Computed values

Crystal, Symmetry, Theory, Result
MnPaP2N6, C2/c, r²SCAN, hole mass (at 8° from a) 4.4 m_e; hole mass (along b) 4.6 m_e; hole mass (at 8° from the normal to the ab plane) 18 m_e
La2YSn2, P4/mbm, r²SCAN, mean spins with what they induce (La) 0.17 μB; mean spins with what they induce (Y) 0.32 μB